First-principles data

At the PW6B95-D3(BJ)//ωB97X-D3(BJ) level, the gas-phase addition MoO2(acac)2 + NH3 → MoO(acac)2(NH2)(OH) (acac: acetylacetonate) (remark: not checked against measurements) shows a ΔH_rxn at 298 K of 64.9 kJ/mol.
According to r²SCAN ΔSCF on r²SCAN+rVV10 geometries, a surface O atom (bonded to 2 Hf; 3.5 Å below the adsorbate-free surface's top heavy atom) beside reacted InMe3 (split into C2H6In (on F) and CH3 (on Hf)) on monoclinic HfO2 (-111) surface after fluorination (18.3 × 10¹⁴ F atoms/cm²) (adsorption density 0.76 nm⁻²) (remark: its lab check passed, but had no case like this; the surface is metastable, as it has a lower form; other products may be lower) has a BE(O 1s) relative to E_vac of the surface prior to adsorption (single-line experimental calibration) of 536.86 eV, an O 1s binding energy shift relative to the substrate peak of -0.98 eV, an O 1s core-level shift excluding final-state screening, relative to the same line of the substrate of -0.86 eV and a relaxation contribution to the O 1s chemical shift with respect to the substrate peak of -0.12 eV.
According to HSE06 on r²SCAN geometries, the I1 stacking fault on (0001) in ZnS (P63mc) (repeated every 47 Å) (remark: a shift away from the gap comes only from the repetition) has a calculated band gap reduction of 0.005 eV, a ΔE_VBM (E_VBM minus that of the perfect crystal) of -0.001 eV and a conduction band minimum relative to that of the pristine bulk of -0.006 eV.
At the PBE0-D3(BJ)//ωB97X-D3(BJ) level, the gas-phase dissociative electron attachment e⁻ + SeH(NMe2) → SeH⁻ + NMe2 (remark: not checked against measurements) shows a thermodynamic threshold energy at 0 K of -0.14 eV.
According to PBE0-D3(BJ)//ωB97X-D3(BJ), the gas-phase ion-pair formation e⁻ + InH3(NMe3) → InH2(NMe3)⁺ + H⁻ + e⁻ (remark: not checked against measurements) has a thermodynamic threshold energy at 0 K of 7.89 eV.
According to rev-vdW-DF2, the reaction SiN(C(CH3)(NCH(CH3)2))(CH(CH3)2)* → iPr-amd* + Si* on Co/Si-terminated CoSi(100) (iPr-amd: N,N'-diisopropylacetamidinate) (remark: not checked against measurements) has a Δ_rE for separately adsorbed species of -0.47 eV.
According to PBE0-D3(BJ) on r²SCAN+rVV10 geometries, the reaction Al-N + H2O → Al-OH + H-N of one molecule with one Al-N bond in non-crystalline Al3O3N (attack at Al bearing 3 O and 1 N, at one 1.87 Å bond selected for a low-energy TS, leaving N attached to 4 Al with its other bonds at 87°, 116° and 129° to this one) (remark: a learned potential made the glass) has a calculated Γ-point band gap of the cell before the molecule is introduced of 5.61 eV and a calculated HOMO–LUMO gap of the reactant-complex cell at Γ of 5.54 eV.
At the ωB97X-D3(BJ) level, gaseous InMe(OAc)⁻ (singlet, anion of: (acetato)(methyl)indium) shows a Hirshfeld charge on In of 0.01 e, a Hirshfeld charge on the CH₃ ligand of -0.39 e and a Hirshfeld charge on the acetato ligand of -0.61 e.